Simulation summary

Task: estimate the r2SCAN result for BiMgO3 (space group #62).
Answer: unsigned quadrupole coupling constant (QCC) of Mg 4.41 MHz and maximum magnesium nuclear quadrupole resonance (NQR) frequency 1.21 MHz

Task: estimate the r²SCAN+rVV10 result for K3Ce3MgSe8 (space group #166).
Answer: occupied Se 4p band center relative to the Fermi level -2.04 eV

Task: estimate the r2SCAN result for TbGa (space group #63) (remark: 4f moments left out).
Answer: logarithmic derivative of the magnetic moment with respect to volume -0.70 and bulk modulus B 71.6 GPa

Task: estimate the r²SCAN+rVV10 result for La6AuAs5 (space group #12).
Answer: K_0 70 GPa